orthorhombic CaGe2O5
functional: r²SCAN
net magnetization: 0.00 μB per atom

LaCCl in #12
functional: r2SCAN+rVV10
net magnetization: 0.00 μB per atom

HoNi4P2 in #136
functional: r²SCAN
remark: 4f moments left out
net magnetization: 0.00 μB per atom

NaNdTi2O6 in #31
functional: r²SCAN
remark: 4f moments left out
net magnetization: 0.00 μB per atom

ThHf2Sb in Cmcm
functional: r²SCAN
net magnetization: 0.00 μB per atom

CaScGe2 in #11
functional: r²SCAN
net magnetization: 0.00 μB per atom

BiSbBr4Cl2 in #5
functional: optB86b-vdW
net magnetization: 0.00 μB per atom

Ca2AsI in #166
functional: r2SCAN+rVV10
net magnetization: 0.00 μB per atom

BaZnSi in #129
functional: GGA-PBE
net magnetization: 0.00 μB per atom

Th7Se8 in #225
functional: r2SCAN+rVV10
net magnetization: 0.00 μB per atom

CeThN3H in P3m1
functional: r2SCAN+rVV10
net magnetization: 0.00 μB per atom

PbTa2O6 in #162
functional: r²SCAN
net magnetization: 0.00 μB per atom

ZrAs2O7 in #15
functional: r²SCAN
net magnetization: 0.00 μB per atom

LiCoN in #51
functional: r2SCAN+rVV10
net magnetization: 0.00 μB per atom

BaBeS2 in #14
functional: r2SCAN+rVV10
net magnetization: 0.00 μB per atom

K2CdP2O7 in C2
functional: r²SCAN
net magnetization: 0.00 μB per atom

Na3ErCl6 in #14
functional: r2SCAN+rVV10
remark: 4f moments left out
net magnetization: 0.00 μB per atom

BaCuAu in #187
functional: GGA-PBE
net magnetization: 0.00 μB per atom

Lu2CI2 in R-3m
functional: optB86b-vdW
net magnetization: 0.00 μB per atom

BaLaIr4 in #216
functional: GGA-PBE
net magnetization: 0.00 μB per atom

Rh2BeGe in #225
functional: r²SCAN
net magnetization: 0.00 μB per atom

MnBrCl in #10
functional: r2SCAN+rVV10
net magnetization: 0.00 μB per atom

InSbO4 in P-421m
functional: optB86b-vdW
net magnetization: 0.00 μB per atom

ThNiAl in #189
functional: r²SCAN
net magnetization: 0.00 μB per atom

YSnSbO6 in P-31c
functional: r²SCAN
net magnetization: 0.00 μB per atom

MgCd5As2Cl6 in #164
functional: r2SCAN+rVV10
net magnetization: 0.00 μB per atom

BaB2O3(OH)2 in P2/c
functional: r²SCAN
net magnetization: 0.00 μB per atom

spinel Y2CdTe4
functional: r²SCAN
net magnetization: 0.00 μB per atom

Cu4Br3Cl in #215
functional: r2SCAN+rVV10
net magnetization: 0.00 μB per atom